hexagonal Mo2PtSe2Te4 (No. 187), (0001) biaxial strain, ε∥ = +2%, ε⊥ = 0 / DFT-LDA / calculated band gap: 0.00 eV
Br2CoCrS2, two-dimensional crystal / hybrid DFT (HSE06) / ionization energy: 6.64 eV
tetragonal Co3Ni2Pd3Pt2 (No. 99) / DFT (PBEsol) / density: 13.06 g/cm³ / mean distance to the nearest neighbour: 2.597 Å / lattice constant a: 2.651 Å / lattice constant c: 18.16 Å / mean distance from the Pd site to its 8 nearest neighbours: 2.612 Å
V2Al5Fe (Cmmm) / DFT (r2SCAN) / density of states within about 0.2 eV of the Fermi level: 0.288 states/eV per atom / spin polarisation near the Fermi level: -78.81 % / largest spin moment on one atom: 2.854 μB
V3Fe4 (I4/mmm) / DFT (PBEsol) (remark: doubtful) / volume: 11.6 Å³ per atom
triclinic C6H16CoN10O8 (No. 2), (001) biaxial strain, ε∥ = +3.6%, ε⊥ = 0 / rVV10 / magnetic moment: 0.07 μB per atom
rhombohedral Al9CoRuW (No. 146) / DFT (r2SCAN) / magnetic moment: 0.12 μB per atom
CrAs2 (P63/mmc) / hybrid DFT (HSE06) / formation energy: 0.31 eV per atom